Calculated properties

pristine W(110), N atom (in C2H6N; bonded to 2 C, and to 2 W of the surface) of reacted Ta(NMe2)5 (split into C8H24N4Ta (on W) and C2H6N (on W)), surface concentration Γ = 0.88 nm⁻² | RPBE ΔSCF on r2SCAN+rVV10 geometries (remark: not checked against measurements; other products may be lower) | ΔE<sub>B</sub>(N 1s) relative to the site-averaged E<sub>B</sub> of N bound to 2 C and Ta in PDMAT vapor, after adding the adsorbate-free surface's work function 0.85 eV
alpha-Al2O3 [R-3c], C on O's site, charge -2, no free-carrier scattering, 1e20 defects/cm³ | PBEsol (partly with r2SCAN force constants) + T-matrix and Boltzmann transport (remark: the same calculation in r2SCAN missed its lab check on dopants that give free carriers; the change in the bonds probably reaches beyond the atoms calculated) | avg. phonon-defect scattering rate (ΔM only, f = 2 THz) 0.0017 ns⁻¹ | avg. phonon-defect scattering rate (ΔM only, f = 3 THz) 0.0083 ns⁻¹ | avg. phonon-defect scattering rate (ΔM only, f = 4 THz) 0.026 ns⁻¹ | avg. phonon-defect scattering rate (ΔM only, f = 6 THz) 0.14 ns⁻¹ | avg. phonon-defect scattering rate (ΔM only, f = 8 THz) 0.30 ns⁻¹ | avg. phonon-defect scattering rate (ΔM only, f = 12 THz) 6.7 ns⁻¹